{"formula": "C8H7CuO2S", "sg": "Pc", "xc": "HSE", "calculated E_gap [eV]": 2.2}
{"formula": "Au2Ag2Mg3", "sg": "C2/m", "xc": "r²SCAN", "reflectance dip wavelength [nm]": 600, "reflectivity at the bottom of the spectral dip [%]": 72}
{"formula": "Ba2SiO2S2", "sg": "P21/m", "xc": "r²SCAN", "valence-band separation E_v1 − E_v2 [eV]": 0.16}
{"formula": "TaTiB3", "sg": "Cmcm", "xc": "r²SCAN", "ΔH_f [eV per atom]": -1.0}
{"formula": "Rh7Ho4Ge6", "sg": "Im-3m", "xc": "r²SCAN", "optical reflectivity R at 450 nm [%]": 45, "optical reflectivity R at 550 nm [%]": 56, "optical reflectivity R at 633 nm [%]": 56, "optical reflectivity R at 650 nm [%]": 56}
{"formula": "SrVAs2O8", "sg": "C2/m", "xc": "r2SCAN+U", "net spin moment [μB per atom]": 0.0}
{"formula": "FeAuAl2", "sg": "P4/mmm", "xc": "r²SCAN", "remark": "metallic, and in good metals electrons carry most of the heat", "B/G": 2.03, "longitudinal wave velocity [km s⁻¹]": 5.06, "shear wave velocity [km s⁻¹]": 2.76, "mean sound speed [km s⁻¹]": 3.07, "Debye temperature T_D [K]": 381, "minimum lattice thermal conductivity [W/(m·K)]": 1.0}
{"formula": "PdRhGe2", "sg": "Pmn2_1", "xc": "r²SCAN", "electronic density of states at the Fermi level N(E_F) [per eV per atom]": 0.31}